DFT results

At the GGA-PBE level, alpha-Hf(10-10) surface (thickness t = 10.9 Å) shows a density of states within about 0.2 eV of the Fermi level of 1.260 states/eV per atom.

At the CHGNet 0.3.0 (machine-learned potential) level, a sheet of HfSe2 shows a mean in-plane Young's modulus of the sheet of 22.75 N/m.